{"compound": "cubic Pt", "space_group": "Fm3̄m, No. 225", "system": "diffusion of interstitial phosphorus, highest saddle point along the three-dimensional migration path, P with 7 Pt in its first coordination shell", "method": "r2SCAN", "remark": "run without spin, though r2SCAN would give the crystal moments", "vibrational energy ħω of P in the fixed host (lower of two modes across the path) [meV]": 66, "vibrational energy ħω of P in the fixed host (higher of two modes across the path) [meV]": 66}
{"compound": "cubic Mo₃Si", "space_group": "Pm3̄n, No. 223", "system": "Pᵢ defect, other low-energy P position, neighbors Mo ×5 and Si ×2, 1.22 Å to the nearest regular Mo lattice site, off-site host Mo", "method": "r2SCAN", "vibrational energy ħω of P in the fixed host (lowest of three modes) [meV]": 26, "vibrational energy ħω of P in the fixed host (middle of three modes) [meV]": 43, "vibrational energy ħω of P in the fixed host (highest of three modes) [meV]": 73}